First-principles data

PET-OMat-S (machine-learned potential) run on Ta2Nb2AsP3 (space group Cm, no. 8), neutral As on the P site (As_P) (site 2 of 3), 24 atoms per supercell, pure elements as reference finished: formation energy = 0.8 eV